We ran DFT-PBE on the (11$\bar{2}$0) facet of YAuGe [P6$_{3}$mc] (8.9 Å slab) and found that its electron work function is 3.83 eV.
We ran DFT-PBEsol on the (11$\bar{2}$0) facet of 3R delafossite YCuO$_{2}$ (5.3 Å slab) and found that its surface formation energy is 1.13 J/m².